Simulation summary

Crystal & Space group & Case & Method & Remark & Result \\
\hline
loellingite iron diarsenide(100) slab & - & 10.5 Å thin film & r2SCAN & - & mean nearest-neighbour distance 2.309 Å; film thickness (nucleus to nucleus) 9.809 Å; shortest interatomic distance d_min 2.254 Å \\
tin antimonide (SnSb) & P4/mmm, No. 123 & (100) facet, 12.4 Å thin film & PBE & - & mean nearest-neighbour distance 3.005 Å; film thickness (nucleus to nucleus) 9.305 Å; shortest interatomic distance d_min 2.929 Å \\
GeC7 & P-43m, No. 215 & silicon on the germanium site (Si_Ge), substitution level 1/8 & r2SCAN+rVV10 & doubtful: it includes the strain energy of another functional's geometry & substitution energy E_sub -2.56 eV \\
SnSi2CGe2(100) slab & Imm2, No. 44 & 3.8 Å thin film & LDA & - & γ_surf 1.00 J m⁻² \\